| Formula | Space group | Method | Remark | Result |
|---|---|---|---|---|
| Pd₆Pt₅Cu | #65 | DFT-r2SCAN | - | unscreened Drude plasma energy 4.84 eV; smallest eigenvalue of the unscreened plasma frequency tensor 4.25 eV; negative of the ratio of the real to the imaginary part of the permittivity at 633 nm 1.1; solar energy absorption of an opaque layer 22 %; daylight transmittance of a 10 nm film 20 %; bandwidth of hyperbolic dispersion 0.00 eV |
| AcUPO₂ | #63 | DFT-HSE06 | HSE06 closes the semilocal gap, though in our runs on magnetic salts it nearly always widened so narrow a gap, so its electrons may have settled in another state | calculated band gap 0.00 eV |
| Ag2TiF7 | C2/c | DFT-r2SCAN | - | conduction-band density-of-states effective mass 19 m_0; NC (300 K) 2.1e+21 cm⁻³; energy of the next same-spin conduction band above the lowest conduction band 2.52 eV; hole effective mass mp* 5.1 m_0; mh* (DOS) 6.4 m_0; effective valence band density of states (300 K) 4e+20 cm⁻³ |
| HfVGaN | #164 | DFT-r2SCAN | - | net magnetic moment μ 0.00 μB per atom |
| CuCr₄TiSe₈ | #216 | DFT-r2SCAN | - | principal component of the electric field gradient at the copper site 0.00 ×10²¹ V/m²; principal component of the electric field gradient at the chromium site -0.72 ×10²¹ V/m²; (Vxx − Vyy)/Vzz at the Cr site 0.00; magnitude of e²qQ/h at the Cr site 2.62 MHz; highest NQR transition frequency for Cr 1.31 MHz; principal component of the electric field gradient at the titanium site 0.00 ×10²¹ V/m² |
| TlMn(BO₃)₂ | #2 | DFT-HSE06 | - | size of the largest magnetic moment inside any manganese atomic sphere 3.38 Bohr magnetons |
| NiIrF₆ | #163 | r2SCAN+U shifted to the HSE06 gap | - | zero-frequency electronic refractive index 1.76; high-frequency dielectric constant ε∞ 3.08; optical constant n at 589 nm 1.91; Δn (long-wavelength limit) 0.028; 589 nm birefringence 0.051; energy at which direct absorption first reaches 1 per micrometre 2.09 eV |
| Lu₆Co₃₀P₁₉ | #174 | DFT-r2SCAN | - | barycentre of the filled part of the P 3p band referenced to the Fermi energy -5.50 eV |
| NiPt₃ | #187 | DFT-r2SCAN | - | calculated band gap 0.00 eV |
| K6AuH2F3 | C2/m | DFT-r2SCAN | - | shortest K–F distance 2.61 Å; shortest K–H distance 2.82 Å; shortest K–Au distance 3.09 Å |
| LaPdGa₅ | #123 | DFT-r2SCAN | - | ε″ (interband, 0.5 eV) 60; ε″ (interband, 0.75 eV) 40; ε″ (interband, 1 eV) 29; ε″ (interband, 1.25 eV) 31; ε″ (interband, 1.5 eV) 29; ε″ (interband, 2 eV) 29 |
| AuPbSb | #186 | r2SCAN+rVV10 | - | Fermi-level density of states 0.22 per eV per atom |
| Co₂AuSn₄ | #166 | DFT-r2SCAN | metallic, and in good metals electrons carry most of the heat | B/G ratio 2.29; vl 4.28 km s⁻¹; transverse sound velocity 2.25 km s⁻¹; mean acoustic wave velocity 2.51 km s⁻¹; characteristic Debye temperature Θ 279 K; lower limit of lattice thermal conductivity 0.68 W m⁻¹ K⁻¹ |
| C20H28N8Na2NiO6 | P-1 | r2SCAN+rVV10 | - | fully spin-polarised energy range at the top of the valence band 0.21 eV; CBM offset between the two spin channels 0.02 eV |
| ZrRhCu₂ | #139 | DFT-r2SCAN | - | bulk modulus 171 GPa |
| Pt5InAs | P4/mmm | DFT-r2SCAN | - | ε1 at 633 nm -1.9; dielectric loss factor ε″ at 633 nm wavelength 35 |
| La3Rh3Ga | Cmcm | DFT-r2SCAN | - | average Bader volume per La atom 22.6 Å³; average Bader volume per Rh atom 24.2 Å³; average Bader volume per Ga atom 18.3 Å³ |
| Rb₂Ag₂SrCl₆ | #12 | r2SCAN+rVV10 | - | splitting of the top two valence bands 0.08 eV |
| CaMgNi₃B | #191 | DFT-r2SCAN | - | unscreened Drude plasma energy 3.97 eV; smallest eigenvalue of the unscreened plasma frequency tensor 3.21 eV; lowest-energy plasmon 12.66 eV; negative of the ratio of the real to the imaginary part of the permittivity at 633 nm 0.23; solar energy absorption of an opaque layer 41 %; daylight transmittance of a 10 nm film 29 % |
| InPuF₆ | #225 | r2SCAN+U | - | shortest In–F distance 2.08 Å; shortest Pu–F distance 2.29 Å |
| Hg₂Ru₂O₇ | #227 | DFT-HSE06 | - | calculated band gap 1.09 eV |
| KSi₂P₃ | #15 | DFT-r2SCAN | - | elastic tensor component C11 81.1 GPa; elastic tensor component C12 56.5 GPa; elastic tensor component C13 21.7 GPa; elastic tensor component C22 81.1 GPa; elastic tensor component C23 21.6 GPa; elastic tensor component C33 66.4 GPa |
| La2Rh2H5 | Imma | DFT-r2SCAN | - | optical absorption per unit volume of a small spherical particle in water between 400 and 700 nm 22 μm²/μm³; optical absorption per unit volume of a small spherical particle in water between 700 and 1350 nm 14 μm²/μm³ |
| EuIr2GeSi | I4mm | DFT-r2SCAN | - | cell volume per atom 17.7 A^3/atom |
| PtAlSi | #216 | DFT-r2SCAN | - | average Bader volume per Pt atom 29.0 Å³; average Bader volume per Al atom 5.5 Å³; average Bader volume per Si atom 14.3 Å³ |
| KLiCdO₂ | #12 | DFT-r2SCAN | - | hull distance 0.0 meV per atom; cohesive energy 3.33 eV/atom; density 4.15 g/cm3 |
| BaMg₃Sn₂ | #12 | DFT-r2SCAN | - | lightness (L*) 79; CIELAB a* 1; CIELAB b* (+ yellow, − blue) -1; CIELAB chroma C* 1 |
| CaY2Zr3N6 | C2/m | DFT-r2SCAN | - | bulk modulus 204 GPa |
| Ti6Al2N | I4/mmm | DFT-r2SCAN | - | interband ε2 averaged over 800–2500 nm 38 |
| Sc6P3Se2S | C2/m | DFT-r2SCAN | - | bulk modulus 96 GPa |
| MgPtGa₂ | #63 | DFT-r2SCAN | - | ε″ (interband, 0.5 eV) 65; ε″ (interband, 0.75 eV) 34; ε″ (interband, 1 eV) 26; ε″ (interband, 1.25 eV) 26; ε″ (interband, 1.5 eV) 23; ε″ (interband, 2 eV) 13 |
| CdTcO4 | C2/c | DFT-r2SCAN | - | mh* (8° from c*) 1.4 m_0; hole effective mass at 8° from the a axis 2.7 m_0; hole effective mass along the b axis 30 m_0 |